{"formula": "La3PSe2", "sg": "Immm, #71", "case": "(001) slab, 6.4 Å slab", "xc": "HSE06", "D(E) averaged from about 0.2 eV below to about 0.2 eV above EF [states/eV per atom]": 0.291}
{"formula": "MoRh2Zn", "sg": "P4/mmm, #123", "xc": "r2SCAN", "D(E) averaged from about 0.2 eV below to about 0.2 eV above EF [states/eV per atom]": 0.582, "mean Fermi velocity ⟨vF⟩ [10⁵ m/s]": 5.589}
{"formula": "ZrAuCu", "sg": "P-6m2", "xc": "r2SCAN", "D(E) averaged from about 0.2 eV below to about 0.2 eV above EF [states/eV per atom]": 0.585, "mean Fermi velocity ⟨vF⟩ [10⁵ m/s]": 4.612}
{"formula": "Au2Ag3", "sg": "R-3m, #166", "xc": "r2SCAN-L", "D(E) averaged from about 0.2 eV below to about 0.2 eV above EF [states/eV per atom]": 0.264}
{"formula": "HfZr2Ag", "sg": "P4/mmm", "case": "(110) surface, 8.9 Å film", "xc": "r2SCAN+D3(BJ)-ATM", "D(E) averaged from about 0.2 eV below to about 0.2 eV above EF [states/eV per atom]": 1.145}
{"formula": "CaInF6", "sg": "Fm-3m, #225", "case": "(001) slab, 4.3 Å slab", "xc": "LDA", "D(E) averaged from about 0.2 eV below to about 0.2 eV above EF [states/eV per atom]": 2.455}
{"formula": "TbNiSb2", "sg": "P4/nmm, #129", "xc": "PBEsol+SOC", "D(E) averaged from about 0.2 eV below to about 0.2 eV above EF [states/eV per atom]": 2.053, "largest local spin magnetic moment μ_spin [Bohr magnetons]": 5.649, "highest atom-resolved orbital moment mL in absolute value [Bohr magnetons]": 1.630}
{"formula": "SnTe3", "sg": "P4/nmm, #129", "case": "(110) slab, 9.3 Å slab", "xc": "LDA", "D(E) averaged from about 0.2 eV below to about 0.2 eV above EF [states/eV per atom]": 0.372}